First-principles data

GeSb4STe6 [#164] | LDA | volume: 28.8 Å3/atom
SrZnAsH [P3m1] | PET-OMAD-S (machine-learned potential) | volume: 18.0 Å3/atom
Cd8S6SeTe [#160], +1% strain applied along the [0001] axis | r²SCAN | volume: 27.0 Å3/atom
NaSbSSe [#160] | PET-OMAD-S (machine-learned potential) | volume: 24.3 Å3/atom
Al6N2P3As [#156] | HSE | volume: 17.2 Å3/atom
FeSi-type RuSi [P213], -1% uniaxial strain along [110] | GGA-PBEsol | volume: 12.8 Å3/atom
Zn2GaAl2 [#164] | r2SCAN+D3(BJ) | volume: 17.1 Å3/atom
Zr3Ti3Ge2Si [#189] | PET-OMat-S (machine-learned potential) | volume: 18.1 Å3/atom